First-principles data

| Compound | Symmetry | Case | Theory | Remark | Result |
|---|---|---|---|---|---|
| BaRh$_2$Zn | R3m, rhombohedral | (11$\bar{2}$0)-oriented surface, 10.9 Å thin film | r2SCAN meta-GGA | - | electronic density of states near the Fermi level (within about 0.2 eV) 1.038 states/eV per atom |
| CoGa$_3$ | P4$_2$/mnm, tetragonal | (1 0 0)-oriented surface, 12.4 Å thin film | DFT (PBEsol) | - | electronic density of states near the Fermi level (within about 0.2 eV) 0.532 states/eV per atom |
| Rh3Cu | I4/mmm | (100) surface, 3.7 Å film | DFT (PBEsol) | - | electronic density of states near the Fermi level (within about 0.2 eV) 1.919 states/eV per atom |
| ordered Hf$_{0.8}$Ti$_{0.2}$N | I4/m, tetragonal | (1 1 0)-oriented surface, 10.0 Å thin film | MS-B86bl | - | electronic density of states near the Fermi level (within about 0.2 eV) 0.385 states/eV per atom |
| PdAsO$_4$ | I4$_1$md, tetragonal | (1 1 0)-oriented surface, 9.2 Å thin film | r2SCAN meta-GGA | - | electronic density of states near the Fermi level (within about 0.2 eV) 0.346 states/eV per atom |
| AgCu$_3$ | Imma, orthorhombic | (0 0 1)-oriented surface, 14.8 Å thin film | optPBE-vdW | doubtful | electronic density of states near the Fermi level (within about 0.2 eV) 0.296 states/eV per atom |
| BaAgZn2 | R3m | (11-20) surface, 11.2 Å film | r2SCAN+SOC | - | electronic density of states near the Fermi level (within about 0.2 eV) 0.658 states/eV per atom |
| Ti$_2$W$_2$CN | I$\bar{4}$m2, tetragonal | (1 0 0)-oriented surface, 8.4 Å thin film | optPBE-vdW | - | electronic density of states near the Fermi level (within about 0.2 eV) 0.785 states/eV per atom |
| Ir2InO6 | P-31m | - | r2SCAN meta-GGA | doubtful: the cell's symmetry or starting geometry may have kept it from a lower structure | electronic density of states near the Fermi level (within about 0.2 eV) 0.371 states/eV per atom; spin polarization near the Fermi level -81.98 %; largest on-site spin moment 0.743 Bohr magnetons |
| tetragonal Au1 Te4 Y5 | I4/m, No. 87 | - | HSEsol | - | electronic density of states near the Fermi level (within about 0.2 eV) 0.256 states/eV per atom |
| Nb10Ge7 | P-31m | (10-11) surface, 8.4 Å film | HSE12s | - | electronic density of states near the Fermi level (within about 0.2 eV) 0.372 states/eV per atom |
| Pt$_3$AgCu$_8$ | - | (001) thin film, ~13 Å slab cut parallel to {111} of the cubic parent structure, with Ir occupying the outermost Cu sites | HSE06 hybrid DFT | doubtful: the cells may differ in a second way, such as a distortion that only some of them made, so their differences needn't come from the stated change | electronic density of states near the Fermi level (within about 0.2 eV) 0.421 states/eV per atom |
| ScHfIr$_2$ | - | (100) thin film, ~9 Å slab cut parallel to {110} of the cubic parent structure, with Pt occupying the outermost Ir sites | DFT (PBEsol) | - | electronic density of states near the Fermi level (within about 0.2 eV) 0.526 states/eV per atom |
| TaZn$_8$ | I4/mmm, tetragonal | (1 0 0)-oriented surface, 8.2 Å thin film | r2SCAN meta-GGA | - | electronic density of states near the Fermi level (within about 0.2 eV) 0.428 states/eV per atom |
| Mg$_6$Ga$_2$N | Fm$\bar{3}$m, cubic | (1 1 1)-oriented surface, 19.8 Å thin film | r2SCAN meta-GGA | - | electronic density of states near the Fermi level (within about 0.2 eV) 0.385 states/eV per atom |
| Zr$_3$NbAl$_2$C$_2$ | P3m1, trigonal | (11$\bar{2}$0)-oriented surface, 4.8 Å thin film | r2SCAN+D3(BJ) | - | electronic density of states near the Fermi level (within about 0.2 eV) 0.650 states/eV per atom |
| ScPt$_2$Si$_2$ | P4/nmm, tetragonal | (1 0 0)-oriented surface, 9.7 Å thin film | DFT (PBEsol) | - | electronic density of states near the Fermi level (within about 0.2 eV) 0.593 states/eV per atom |
| Mg$_2$PdGa$_3$ | P6$_3$/mmc, hexagonal | (10$\bar{1}$0)-oriented surface, 4.5 Å thin film | HSE06 hybrid DFT | doubtful | electronic density of states near the Fermi level (within about 0.2 eV) 0.395 states/eV per atom |
| SrMgZn | - | (001) film, about 8 Å thick (on the ordered crystal's own axes) | N12-SX | - | electronic density of states near the Fermi level (within about 0.2 eV) 0.618 states/eV per atom |
| HfZrNb$_2$Sn$_2$ | I4mm, tetragonal | (1 0 0)-oriented surface, 4.0 Å thin film | DFT (PBEsol) | - | electronic density of states near the Fermi level (within about 0.2 eV) 1.292 states/eV per atom |
| VRu3 | - | (111) film, about 9 Å thick | r2SCAN meta-GGA | - | electronic density of states near the Fermi level (within about 0.2 eV) 0.951 states/eV per atom |
| Au$_3$Cu$_2$ | I4/mmm, tetragonal | (1 1 0)-oriented surface, 8.0 Å thin film | r2SCAN meta-GGA | - | electronic density of states near the Fermi level (within about 0.2 eV) 0.282 states/eV per atom |
| ZrTaRu | I4mm, tetragonal | - | r2SCAN+SOC | - | electronic density of states near the Fermi level (within about 0.2 eV) 0.366 states/eV per atom; mean magnitude of the group velocity on the Fermi surface 5.919 10⁵ m/s |
| Ca$_2$ScPd$_3$ | P4/mmm, tetragonal | (1 1 0)-oriented surface, 9.5 Å thin film | DFT (PBEsol) | - | electronic density of states near the Fermi level (within about 0.2 eV) 0.449 states/eV per atom |